Task: estimate the HSE result for half-Heusler SnCoTa (space group F-43m).
Answer: conduction-band effective mass 0.85 m_0

Task: estimate the r²SCAN result for a sheet of V2NiF12 (space group P-1) (1 layer) (remark: doubtful).
Answer: conduction-band effective mass 7.17 m_0

Task: estimate the BEEF-vdW result for HfSeHBr (space group R3m).
Answer: conduction-band effective mass 0.66 m_0

Task: estimate the rVV10 result for a sheet of InScS3 (space group P21/m) (2 layers).
Answer: conduction-band effective mass 0.60 m_0